[PET-OMAD-S+D3(BJ) (machine-learned potential)] C12H4Br4O2 (space group P2_1/c), 2 GPa (remark: without LO-TO splitting): highest zone-center phonon frequency = 3073 cm⁻¹
[PET-OMAD-S (machine-learned potential)] Nb4Ga3 (space group P6/mmm) (remark: without LO-TO splitting): highest zone-center phonon frequency = 283 cm⁻¹
[r²SCAN] V2Ru4ZnSi (space group P4/nmm), biaxially strained by +4.5% in the (100) plane: lattice constant c = 12.46 Å, density = 9.060 g/cm³, mean distance to the nearest neighbour = 2.498 Å, shortest distance from Zn to its first shell of neighbours = 2.598 Å, longest distance from Zn to its first shell of neighbours = 3.091 Å, strain normal to the (100) plane = -3.650 %
[PBEsol+D3(BJ)] AuAlS2 (space group P42/m): calculated smallest direct gap = 3.684 eV
[LDA] TiSHCl (space group R3m), +1.6% biaxial strain parallel to (0001), zero out-of-plane strain: mean electron effective mass = 1.38 electron masses
[SG4] Cs2UO4 (space group Cmmm), +3% uniaxial strain along [100]: energy relative to the unstrained cell = 1.198 meV/atom, uniaxial stress, positive in tension = 0.561 GPa
[LDA] HfTiSe2Te2 (space group Cm): density of states within about 0.2 eV of the Fermi level = 0.276 states/eV per atom
[vdW-DF3-opt2] MgHg4S4Se (space group Imm2): volume = 26.0 Å³ per atom
[WC] RbCaLuF6 (space group P-6): hole mass (harmonic mean over directions) = 7.620 m_e
[GGA-PBEsol] TiTa5Ge3 (space group R3), biaxially strained by +0.8% in the (0001) plane: density of states within about 0.2 eV of the Fermi level = 0.468 states/eV per atom, energy relative to the unstrained cell = 1.033 meV/atom, mean in-plane stress, positive in tension = 1.266 GPa
[r²SCAN] W2CrMn (space group Fm-3m): density of states within about 0.2 eV of the Fermi level = 0.702 states/eV per atom, mean Fermi velocity = 3.573 10⁵ m/s, elastic constant C12 = 209.7 GPa, elastic constant C44 = 126.5 GPa
[r²SCAN] CaAl2As2 (space group P6_3/mmc), in the CaTl2As2 lattice: calculated band gap = 0.22 eV